We ran PBE0-D3(BJ) on r2SCAN+rVV10 geometries on the reaction Ge-Se + H2O → Ge-OH + H-Se of one molecule with one Ge-Se bond in amorphous GeSe (at one 2.43 Å bond picked for a low transition state, with the attacked Ge bonded to 2 Se and 2 Ge, and the leaving Se to 2 Ge at an angle of 94° to the bond) (remark: the same calculation in r2SCAN+rVV10 missed its lab check on reaction energies; a learned potential made the glass) and found that its net reaction energy E_rxn (reference: molecule in vacuum and empty glass matrix, negative values favorable) is 0.42 eV. We ran RPBE//rev-vdW-DF2 on the reaction RhF5* → RhF4* + F* on Si-terminated MnP-type RhSi(011) (axes b < a < c) precovered with 7.6 F per nm² (lateral cell area: 1.58 nm²) (remark: this method puts whole depositions too far uphill; the surface itself rearranges; the layer rearranges into a higher form than its reference, and a lower one may exist; an adsorbed state may be short-lived; the search may have missed a lower arrangement of the layer) and found that its reaction energy at infinite separation of the adsorbed species is -3.26 eV. When the reaction Pt(CH3)2(cod)* → Pt(cyclo[CH2CH2CHCHCH2CHCHCH])(CH3)2* + H* on Pt(111) (cod: 1,5-cyclooctadiene) is calculated with r2SCAN+rVV10//rev-vdW-DF2 (remark: this method puts whole depositions too far uphill; an adsorbate's ring lies on the surface, and has nearly left its metal), the reaction energy at infinite separation of the adsorbed species is -0.65 eV. When the etch step *Re + *O → ReO(g) (the Re is an adatom, and takes O from the terrace) on Re(0001) with 1.0 O per nm² on its terrace (1.05 nm² cell) is calculated with r2SCAN+rVV10 (remark: not checked against measurements; the open-shell product is less sure), the ΔE to the separated products is 7.31 eV, the E_des(product) is 6.11 eV and the energy to desorb the gaseous product from its lowest-energy adsorbed form found is 6.34 eV. We ran rev-vdW-DF2 on the reaction CH3Br* → CH3* + Br* on W(110) (remark: not checked against measurements) and found that its reaction energy at infinite separation of the adsorbed species is -2.37 eV. We ran r2SCAN+rVV10//rev-vdW-DF2 on the decomposition of C2H6* into C2H5* and H* over the Mo/Si-terminated (110) facet of MoSi2 in its tetragonal phase (remark: not checked against measurements) and found that its reaction energy at infinite separation of the adsorbed species is 0.53 eV. We ran RPBE//rev-vdW-DF2 on CH2CHCH_ads → CHCHCH_ads + H_ads on aluminum-terminated NiAl(100) (remark: not checked against measurements) and found that its reaction energy at infinite separation of the adsorbed species is -0.60 eV. We ran RPBE//rev-vdW-DF2 on the reaction Si2H6* → 2 SiH3* on Ir(211) precovered with 1.6 acac per nm² (1.82 nm² cell, acac: acetylacetonate) (remark: not checked against measurements; it may split as it lands; a bond is so stretched that an adsorbate may be little more than its pieces; the layer rearranges into a higher form than its reference, and a lower one may exist; an adsorbed state may be short-lived; the layer has a lower arrangement that the search missed) and found that its reaction energy at infinite separation of the adsorbed species is -3.96 eV. When *C2H5 → *CH3CH + *H over Rh(100) is calculated with optB88-vdW//rev-vdW-DF2 (remark: not checked against measurements), the reaction energy at infinite separation of the adsorbed species is -0.20 eV. We ran RPBE//rev-vdW-DF2 on AlF2I_ads → AlFI_ads + F_ads on aluminum-terminated Ni2Al3(10-11) (remark: this method puts whole depositions too far uphill) and found that its reaction energy at infinite separation of the adsorbed species is 0.21 eV. When the reaction H2* + Cl* → HCl* + H* on Si-terminated CoSi2(111) precovered with 9.9 Cl per nm² (lateral cell area: 1.12 nm²) is calculated with rev-vdW-DF2 (remark: not checked against measurements; the surface itself rearranges; the layer rearranges into a lower form than its reference; the layer has a lower arrangement that the search missed; may include a further rebuilding of the surface), the reaction energy at infinite separation of the adsorbed species is -0.11 eV. When the reaction NO* → N* + O* on Si/Ti-terminated Ti5Si3(0001) is calculated with optB88-vdW//rev-vdW-DF2 (remark: not checked against measurements; the program warned about an electronic state; an adsorbed atom has sunk below the surface), the reaction energy at infinite separation of the adsorbed species is -6.61 eV.